DFT results

| Crystal | Symmetry | Theory | Bulk modulus [GPa] |
|---|---|---|---|
| Ag2ZnAl | P4/mmm | r²SCAN | 112 |
| Y3AgAl3 | C2/m | r²SCAN | 71 |
| USbTe | P4/nmm | r2SCAN+rVV10 | 66 |
| Zn(NO3)2 (zinc(II) nitrate) | R3 | r2SCAN+rVV10 | 40 |
| Sc4CoNi2Rh | R-3m | r²SCAN | 110 |
| La4Y5Sc2 | C2/m | r²SCAN | 34 |
| Ca4CuGa3 | Pmm2 | r²SCAN | 38 |
| Ni12GaSn3 | P4/mmm | r²SCAN | 189 |
| Ca3AgIn2 | Cmmm | r²SCAN | 39 |
| Ti2TaZn3 | P4/mmm | r²SCAN | 133 |
| La4Rh2Ga | Cc | r²SCAN | 51 |
| SrMgPt2In | I-4m2 | r²SCAN | 86 |
| NiPtGa | Pnma | r²SCAN | 203 |
| Hf6CoSn2 | P-62m | r²SCAN | 129 |
| Y4MgV3O12 | P-1 | r2SCAN+U | 185 |
| BaCaPtGa | Amm2 | r²SCAN | 27 |
| CrPd6In | P4/mmm | r²SCAN | 163 |
| NiRhCuAl | F-43m | r²SCAN | 200 |
| beta-ruthenium tetraphosphide | P-1 | r²SCAN | 157 |
| SrPdCu2Ga | Imm2 | r²SCAN | 79 |
| MgNiP2O7 | C2 | r2SCAN+U | 140 |
| SrPd2Zn4 | P42/mnm | r²SCAN | 89 |
| Na3PaF8 | I4/mmm | r²SCAN | 49 |
| SrAu2S4 | I41/a | r²SCAN | 59 |